Simulation summary

formula; space group; case; method; calculated minimum direct band gap [eV]
HZO (HfZrO4); Cmmm; -; PBE0; 6.026
rock-salt calcium telluride; Fm-3m; -1.2% isotropic strain within the (001) plane; DFT-PBEsol; 2.418